Computed values

With r2SCAN+D3(BJ), we obtain for TiTe3 (space group P21/m) (-1.5% uniaxial strain along [100]) a density of states within about 0.2 eV of the Fermi energy of 0.307 states/eV per atom, an energy relative to the unstrained structure of 2.248 meV atom⁻¹ and a σ (uniaxial, tension positive) of -1.732 GPa.

Calculations on tetragonal Sr$_{2}$Ag$_{2}$CuO$_{2}$Se$_{2}$ (space group I4/mmm, #139) with r²SCAN yield a density of states within about 0.2 eV of the Fermi energy of 0.205 states/eV per atom.